Within HSEsol, Li6InSn8Br24 (C2) is found to have a heat of formation of -1.03 eV atom⁻¹.
Sc2ZrGa (P4/mmm) was studied in r²SCAN, where its heat of formation equals -0.32 eV atom⁻¹.
KAsF6 (potassium hexafluoroarsenate) (R-3) was studied in r²SCAN, where its heat of formation equals -2.62 eV atom⁻¹.
Fe3B4 (Immm) was studied in r²SCAN, where its heat of formation equals -0.16 eV atom⁻¹.
Within r²SCAN, Mo2Sb2O11 (P-1) is found to have a heat of formation of -1.74 eV atom⁻¹.
Within r²SCAN, Ca8In2O11 (P1) (no spin) is found to have a heat of formation of -2.85 eV atom⁻¹.
Within r²SCAN, CsZr3N4 (R-3m) is found to have a heat of formation of -1.53 eV atom⁻¹.
Within r²SCAN, Ti35N36 (P3m1) is found to have a heat of formation of -1.89 eV atom⁻¹.
Within r²SCAN, Y12Si24N43 (Cmm2) is found to have a heat of formation of -1.49 eV atom⁻¹.
Within r2SCAN+U, LiMgNiO3 (Cm) is found to have a heat of formation of -1.99 eV atom⁻¹.
Sr4Pb4FeAl3V4O24 (P-43m) was studied in r²SCAN, where its heat of formation equals -2.54 eV atom⁻¹.
GeSe2 (germanium diselenide) (I2_12_12_1) was studied in r2SCAN+rVV10, where its heat of formation equals -0.27 eV atom⁻¹. In the lab, GeSe2 (phase not stated) shows a formation enthalpy of -93.2 kJ/mol, or -0.322 eV/atom (single crystal, 298.15 K, mean of two discrepant calorimetric methods, uncertainty 12 kJ/mol, fluorine combustion).
Within HSE06, Ca8Ga12O25(O2) (Amm2) is found to have a heat of formation of -2.31 eV atom⁻¹.
Cd2Pt3S8 (R-3m) was studied in r²SCAN, where its heat of formation equals -0.39 eV atom⁻¹.
Within r²SCAN, Cu11ZnGa4 (Pmm2) is found to have a heat of formation of -0.10 eV atom⁻¹.
Within r2SCAN+D4, Bi2Te3 (bismuth telluride) (P-3c1) is found to have a heat of formation of -0.26 eV atom⁻¹. In experiments on Bi2Te3 (R-3m), the formation enthalpy is -77.4 kJ/mol (298 K).
Within r²SCAN, SrTi2O5 (Pbam) is found to have a heat of formation of -3.40 eV atom⁻¹.
Hf4Ge4Si4H (Cm) (no spin) was studied in r²SCAN, where its heat of formation equals -0.38 eV atom⁻¹.
Within r2SCAN+U, Ni6TeO8 (Fm-3m) is found to have a heat of formation of -1.00 eV atom⁻¹.
Within HSEsol, BeAl2SnN4 (Pmc2_1) is found to have a heat of formation of -1.00 eV atom⁻¹.
Within r2SCAN+rVV10, NiZr19Br19 (R-3) is found to have a heat of formation of -1.11 eV atom⁻¹.
Within r²SCAN, CsSi21As3 (Pm) is found to have a heat of formation of -0.04 eV atom⁻¹.
Bi7Cu8Au(P2Se6)8 (C2) was studied in HSE06+D3, where its heat of formation equals -0.20 eV atom⁻¹.
Within r2SCAN+rVV10, KTa3O8 (Cmcm) is found to have a heat of formation of -3.02 eV atom⁻¹.
TiNF (Pmmn) was studied in rev-vdW-DF2, where its heat of formation equals -2.35 eV atom⁻¹.
FeAlCrO4 (P4_122) was studied in r²SCAN, where its heat of formation equals -2.44 eV atom⁻¹.
Ni7CuGe4 (Pm) was studied in r²SCAN, where its heat of formation equals -0.21 eV atom⁻¹.
Within r²SCAN, Mo3S3I (R-3) is found to have a heat of formation of -0.73 eV atom⁻¹.
Within r²SCAN, Ba2SrWO6 (C2/m) is found to have a heat of formation of -3.00 eV atom⁻¹.
K8Mg8RhBi7 (P4mm) was studied in r2SCAN+rVV10, where its heat of formation equals -0.51 eV atom⁻¹.
Within r²SCAN, LaPt3P (P4/nmm) is found to have a heat of formation of -1.15 eV atom⁻¹.
Within r²SCAN, Ru3Rh (P2_1/m) is found to have a heat of formation of 0.00 eV atom⁻¹.